formula; symmetry; system; method; remark; result
trigonal CuHgO₂; P3m1; -; MACE-MPA-0 (machine-learned potential); -; lowest ω_opt(Γ) (< 0 if imaginary) 12.45 cm-1
AgCuNiSn; F-43m; -; MACE-MPA-0 (machine-learned potential); -; "elastic tensor component C11 96.47 GPa; elastic tensor component C12 111.2 GPa; elastic tensor component C44 35.59 GPa"
tetragonal V₂N; I4₁/amd; applied [110]–[001] shear of +3.38%; PBE; -; electronic density of states near the Fermi level (within about 0.2 eV) 0.878 states/eV per atom
monoclinic BaPbHf₂O₆; Cm; -; PBEsol; doubtful: it relaxed to a cell whose proportions differ from the given one's by over 8%; electron effective mass m* 0.95 m₀